Simulation summary

Calculations on VMnCo₄Ga₂ [No. 166] (R-3m order with 50% unlike pairs) with PBEsol yield a volume per atom of 11 Å³/atom.

With HSE06, we obtain for Sr₅PbTe₆ [No. 162] a volume per atom of 38 Å³/atom.